Simulation summary

- galena (PbS), tungsten replacing lead: HSE06 distance from the W atom to its nearest neighbour, S (charge +1) 2.53 Å, displacement of the W atom from the lattice site (charge +1) 0.03 Å
- vapor-phase conversion of TaI$_5$ to Ta(N(CH$_3$)$_2$)I4 by protonolysis with HN(CH$_3$)$_2$ (byproduct HI): ωB97M-V//ωB97X-D3(BJ) (remark: this method missed its lab check on activation energies; part of the path wasn't followed, so the barrier may be higher) transition-state enthalpy at 298 K (relative to the separated reactants, singlet path, step 1 of 2) 14.8 kJ/mol